Computed values

Crystal; Symmetry; Theory; Result; measured
Tl2S3; #36; r2SCAN+rVV10; "mean atoms-in-molecules (AIM) charge on Tl 0.60 e; mean atoms-in-molecules (AIM) charge on S -0.40 e"; -
CaPb2PtO6; #65; r2SCAN; mean atomic volume 14.1 A^3/atom; -
Ag5BiS5; #12; r2SCAN; heat of formation -0.10 eV atom⁻¹; -
Mg3Ag2Au2; #12; r2SCAN; worst-axis resistivity scaling figure of merit ρ_0 × λ 10.8 ×10⁻¹⁶ Ω m²; -
Sc3Fe2Zn; P4/mmm; r2SCAN; average spin moment per Fe atom including induced moments 1.54 Bohr magnetons; -
Y2Ag; #63; r2SCAN; bulk modulus K 56 GPa; -
Pd2Zn3Al2; #12; r2SCAN; calculated energy band gap 0.00 eV; -
Ta3GaSi; #65; r2SCAN; "elastic stiffness constant C44 150 GPa; elastic stiffness constant C55 153 GPa; elastic stiffness constant C66 121 GPa"; -
Cu2Se; #12; r2SCAN+rVV10; heat of formation -0.10 eV atom⁻¹; Cu2Se (α): formation enthalpy -59.3 kJ/mol (298.15 K, direct synthesis calorimetry)
BaSm2ZnO5; Pnma; r2SCAN; "bulk modulus divided by modulus of rigidity 2.23; longitudinal elastic wave velocity (v_l) 5.35 km/s; v_t 2.84 km/s; mean acoustic wave velocity 3.17 km/s; Debye temperature 386 K; minimum lattice thermal conductivity 1.0 W/mK"; -
TiPd5Pt6; Immm; r2SCAN; calculated band gap with SOC 0.00 eV; -
BaLaAu3; #63; r2SCAN; "elastic stiffness constant C11 68.9 GPa; elastic stiffness constant C12 32.4 GPa; elastic stiffness constant C13 48.7 GPa; elastic stiffness constant C22 99.1 GPa; elastic stiffness constant C23 55.7 GPa; elastic stiffness constant C33 84.7 GPa"; -
Cu2CdGeSe2S2; C2; r2SCAN; "electron effective mass for density of states calculations 0.095 m_e; effective density of states in the conduction band at room temperature 7.4e+17 cm^-3; CB1–CB2 separation 1.57 eV; valence-band hole effective mass 0.80 m_e; m*_DOS,h 1.4 m_e; effective density of states in the valence band at room temperature 4.2e+19 cm^-3"; -
Mo3RuBe8; P3m1; r2SCAN; "mean atoms-in-molecules (AIM) charge on Mo -0.51 e; mean atoms-in-molecules (AIM) charge on Ru -2.03 e"; -
C13H13NO3S; #4; r2SCAN+rVV10; "m_e*[100] 2.6 m_e; electron effective mass m_e* along the b direction 21 m_e"; -
Rb3Co2PaO6; #12; r2SCAN+U; "m_e* at 6° from a 5.6 m_e; electron effective mass m_e* along the b direction 7.3 m_e; electron mass 6° off the ab-plane normal 25 m_e"; -
Sr6NiRu2O12; #12; r2SCAN+U shifted to the HSE06 gap; "calculated absorption onset relative to the band gap 0.06 eV; threshold energy for direct absorption of 10 per micrometer 2.61 eV; direct-transition absorption coefficient α(589 nm) 0.00 per μm; η_max of an ideal 0.5 μm thick solar cell (direct transitions only) 16.1 %"; -
AuSn4Te2Se; #10; r2SCAN+rVV10; mean atomic volume 27.3 A^3/atom; -
Na2CaHfO4; #10; r2SCAN; VB1–VB2 splitting 0.14 eV; -
TiPt2Au; #59; r2SCAN; "shear elastic modulus 74.4 GPa; Young's modulus 201 GPa; Poisson's ratio ν 0.35; ρ 16.9 g/cm³; K 223 GPa; elastic anisotropy (universal index) 0.52"; -
CeMn2UO8; #82; r2SCAN+U; "basal-plane hole effective mass 2.7 m_e; c-axis hole effective mass 2.1 m_e"; -
ScRuPtGa; F-43m; r2SCAN; "shear elastic modulus 89.8 GPa; Young's modulus 232 GPa; Poisson's ratio ν 0.29; ρ 11.3 g/cm³; K 188 GPa; elastic anisotropy (universal index) 0.04"; -
Li2CoSn3O8; #166; HSE06; calculated energy band gap 3.03 eV; -
CaGa6Se10; C2; r2SCAN+rVV10; conduction-band effective mass 0.22 m_e; -